Calculated properties

Task: estimate the DFT-r2SCAN result for the point defect Co_{Ir} in AlCuIrTi (F-43m) (1 in 8).
Answer: density of states within about 0.4 eV of the Fermi level 0.630 states/eV per atom